According to r²SCAN+SOC, a neutral Hf vacancy (VHf) (6-fold site) in Hf$_{10}$PtSb$_5$ (space group C2) (32-atom cell, from the pure elements) (remark: doubtful: it includes the strain energy of another functional's geometry) has a formation energy E$_f$ of 1.6 eV. At the PBEsol+DMFT level, a neutral Mo vacancy ($\mathrm{Vac_{Mo}}$) (6-fold site) in Mo$_2$V$_2$S$_7$Te (space group P3m1) (36-atom cell) shows a largest persistent d-electron local moment in the paramagnet of 0.517 μ_B and a largest equal-time local magnetic moment of any d shell of 1.823 μ_B. At the DFT (r2SCAN) level, Mg on the Si site (MgSi) (site 4 of 5) in 15R-SiC (1 in 35) shows an a of 3.090 angstrom, a lattice constant c of 37.88 angstrom, an average distance from the dopant site to its 4 nearest neighbors of 2.107 angstrom and a change in cell volume per atom of 1.037 %. At the hybrid DFT (HSE06) level, Lu substituting for W (site 2 of 2) in monoclinic WO3 (space group P21/c) (1 in 8) (remark: doubtful: it includes the strain energy of another functional's geometry) shows a substitution energy E$_{sub}$ of 3.9 eV. According to hybrid DFT (HSE06), Mg$_2$CdZnO$_4$ (space group Cm) has a closest atom–atom distance of 1.954 angstrom. According to r²SCAN+SOC, the (100) surface of TiIrAl2 (space group I-4m2) (7.8 Å film) (remark: doubtful: it includes the strain energy of another functional's geometry) has a surface energy of 1.9 J/m². According to MACE-MPA-0 (machine-learned potential), a (100)-oriented SrCuO$_2$ surface (space group Cmcm) (7.2 Å film) has a surface energy of 0.8 J/m². At the DFT (r2SCAN) level, Zr on the Al site (ZrAl) in C16 Al$_2$Cu (6.25% Zr) shows a density of states within about 0.4 eV of the Fermi energy of 0.290 states/eV per atom. According to DFT (r2SCAN), Cu substituting for Fe (16-fold site) in HfFe5 (space group F-43m) (1 in 20) has an a of 6.833 angstrom, an average distance from the dopant site to its 16 nearest neighbors of 2.872 angstrom and a change in cell volume per atom of -0.239 %. According to r²SCAN+D3(BJ), the (11-20) surface of corundum-type Ti2O3 (space group R-3c) (10.1 Å film) has a surface energy of 1.8 J/m². According to hybrid DFT (HSE06), a (110)-oriented Sc$_2$SiSe surface (space group Cmcm) (7.6 Å film) (remark: doubtful: it includes the strain energy of another functional's geometry) has a surface energy of 1.6 J/m². At the vdW-DF level, a (100)-oriented In$_8$Sn$_3$ surface (space group C2/m) (10.2 Å film) (remark: doubtful: it includes the strain energy of another functional's geometry) shows a surface energy of 0.3 J/m². According to hybrid DFT (HSE06), Ru on the Ti site (RuTi) in TiCu$_2$Al (space group Fm$\bar{3}$m) (1 in 8) has a density of states within about 0.4 eV of the Fermi energy of 0.357 states/eV per atom. At the HSE12 level, AlGaPSb (space group Pm) (remark: doubtful: it includes the strain energy of another functional's geometry) shows a ΔH$_{mix}$ relative to Ga$_2$PSb (Pmn21) and Al$_2$PSb (Pmn21) of 1.896 meV atom⁻¹. According to HISS+SOC, MgCd$_2$Hg$_2$S$_5$ (space group I$\bar{4}$m2) has a computed E$_g$^dir of 2.115 eV. According to hybrid DFT (HSE06), the (11-20) surface of CdHgSeTe (space group R3m) (4.5 Å film) has a computed E$_g$^dir of 2.240 eV.